Fm-3m NbC(100) on R-3m MgCN2(01-12) / r²SCAN+rVV10 / shortest nearest-neighbor distance across the interface 2.41 angstrom / interface dipole potential 0.59 eV